Relaxed structures from a DFT study of Hf on Zr's site next to interstitial O in ZrO2 (P21/c)

They can include metastable forms, forms that only their symmetry keeps from distorting, and reference structures, such as a clean host or a free molecule. Many lattices were held, and may come from another functional. Learned potentials proposed many of the starting structures, and made any amorphous part.

A supercell with the defect (1 Hf, 97 O and 47 Zr atoms, charge -2), relaxed in r2SCAN:
145
Lattice="-4.2917 -10.4497 -5.2508 4.2917 -10.4497 5.2508 -11.1685 5.2249 5.2802" pbc="T T T"
Zr -3.398 -10.215 -3.709
O -4.99 -9.111 -2.719
O -4.496 -11.793 -2.488
O -4.497 -6.556 -2.485
O -2.607 -14.78 -1.828
O -7.878 -9.74 -1.8
O -2.627 -9.537 -1.835
O -2.59 -4.325 -1.824
Zr -6.074 -10.675 -1.498
Zr -6.191 -5.461 -1.392
Zr -8.962 -8.109 -1.161
Zr -3.807 -13.273 -1.098
Zr -3.865 -8.042 -1.086
O -7.084 -7.316 -1.116
O -2.102 -17.368 -0.768
O -7.249 -12.219 -0.8
O -2.103 -12.157 -0.8
O -2.098 -6.954 -0.794
O -12.401 -6.936 -0.767
O -0.241 -19.609 -0.083
O -5.392 -14.403 -0.12
O -0.197 -14.371 -0.145
O -10.568 -9.21 -0.118
O -5.384 -9.216 -0.09
O -0.216 -9.173 -0.133
O -10.536 -3.975 -0.139
O -0.229 -3.966 -0.106
O -5.345 -3.908 -0.104
O -4.924 -11.733 0.137
O -10.026 -6.553 0.114
O -4.849 -6.531 0.143
O -7.256 -5.56 0.521
O -8.217 -8.777 0.727
O -3.052 -13.939 0.795
O -3.034 -8.748 0.803
O -13.344 -3.513 0.826
O -3.04 -3.529 0.817
O -8.344 -3.29 0.891
Zr -6.501 -12.841 1.114
Zr -1.325 -12.837 1.104
Zr -11.625 -7.602 1.134
Zr -1.333 -7.622 1.09
Zr -6.618 -7.514 1.062
Zr -11.594 -2.443 1.139
Zr -6.511 -2.412 1.12
Zr -1.339 -2.408 1.12
Zr -1.361 -18.025 1.164
Zr 0.903 -15.458 1.542
Zr -4.258 -15.433 1.516
Zr -9.413 -10.227 1.521
Zr -4.273 -10.206 1.531
Zr 0.914 -10.24 1.535
Zr -9.074 -5.161 1.475
Zr -4.288 -5.018 1.527
Zr 0.911 -5.018 1.522
Zr -4.251 0.189 1.513
O -2.535 -16.491 1.821
O -7.695 -11.34 1.838
O -2.537 -11.342 1.834
O -12.873 -6.129 1.843
O -2.537 -6.127 1.835
O -2.518 -0.891 1.815
O -7.654 -0.832 1.82
O -7.994 -6.741 2.428
O -5.848 -14.324 2.498
O -0.661 -14.323 2.516
O -10.965 -9.115 2.505
O -5.821 -9.074 2.531
O -0.649 -9.108 2.5
O -10.937 -3.903 2.528
O -5.853 -3.902 2.545
O -0.657 -3.895 2.516
O -5.829 1.342 2.492
O -5.343 -17.012 2.737
O -0.188 -6.568 2.744
O -5.364 -1.377 2.746
O -10.497 -11.792 2.778
O -5.362 -11.771 2.76
O -0.193 -11.784 2.756
O -10.567 -6.569 2.767
O -5.388 -6.516 2.776
O -10.469 -1.357 2.763
O -3.534 -14.742 3.424
O -8.627 -9.527 3.432
O -3.482 -9.545 3.437
O -8.537 -4.351 3.376
O -3.491 -4.339 3.433
O -8.637 -14.785 3.455
O 1.682 -9.521 3.451
O -8.627 0.896 3.451
Zr -1.77 -10.672 3.729
Zr -6.93 -10.645 3.747
Zr -12.066 -5.423 3.73
Zr -1.773 -5.444 3.723
Zr -6.92 -0.233 3.742
Zr -6.9 -15.893 3.755
Zr -12.049 -10.649 3.768
Hf -6.917 -5.528 3.829
Zr -12.061 -0.252 3.755
Zr 0.477 -13.295 4.149
Zr -4.699 -8.059 4.147
Zr -9.805 -2.893 4.116
Zr -9.827 -13.275 4.196
Zr -4.712 -13.244 4.17
Zr -9.748 -7.982 4.152
Zr 0.481 -8.04 4.163
Zr -4.699 -2.858 4.159
Zr -9.822 2.383 4.2
O -8.112 -12.169 4.47
O -2.958 -12.172 4.451
O 2.184 -12.163 4.5
O -2.977 -6.937 4.457
O -8.104 -1.741 4.459
O -8.228 -6.747 4.809
O -1.1 -9.17 5.123
O -6.272 -9.154 5.161
O -6.256 -3.991 5.178
O -10.934 -11.709 5.415
O -5.799 -11.684 5.379
O -0.631 -11.717 5.371
O -10.941 -6.478 5.411
O -5.78 -6.52 5.417
O -0.636 -6.486 5.365
O -10.909 -1.285 5.388
O -5.777 -1.298 5.393
O -10.93 3.952 5.42
O -9.028 -3.568 6.036
O -9.039 -8.767 6.08
O -3.923 -8.723 6.054
O 1.213 -8.701 6.103
O -3.924 -3.516 6.071
O -9.056 1.709 6.083
Zr -2.203 -7.614 6.35
Zr -7.35 -2.41 6.381
Zr -7.366 -7.613 6.467
Zr -5.107 -10.225 6.792
Zr -5.11 -5.007 6.818
O -8.534 -11.379 7.118
O -3.399 -6.126 7.097
O -8.549 -0.921 7.111
O -8.591 -6.162 7.259
O -6.666 -9.13 7.818
O -6.688 -3.886 7.804
O -6.206 -6.566 8.057
Zr -7.784 -5.441 9.064
